diamond-cubic germanium, substitutional C dopant paired with a substitutional C dopant (C_{Ge}–C_{Ge}), total spin moment of 0 μB in the -2 charge state and 1 μB in the -3 charge state, with a metastable structure in the -2 charge state
functional: DD-r2SCAN
remark: a lower electronic state was found; the pair isn't bound at some charges; such values missed their lab check
emission linewidth at 0 K for hole capture by the -3 charge state: 0.09 eV

titanium tantalum nitride TiTaN2 (space group I41/amd, no. 141), Cd substitutional on Ti (Cd_{Ti}), ordered phase of the alloy
functional: r²SCAN
remark: not checked against measurements
solution energy of Cd relative to bulk Cd and bulk Ti: 5.12 eV